YGa2Al2 (I4/mmm) by r²SCAN → theoretical density 4.98 g/cm3, formation energy with respect to competing phases 27 meV atom⁻¹, energy of cohesion 3.83 eV/atom, density of states at the Fermi energy 0.41 per eV per atom
SrSiTeO6 (P312, #149) by r²SCAN → low-frequency dielectric constant 8.7
NiPd4O5 (P42/m) by r2SCAN+U → calculated band gap 0.62 eV
cubic Na2MoO4 by r²SCAN → shear modulus of elasticity 33 GPa, modulus of elasticity in tension 85 GPa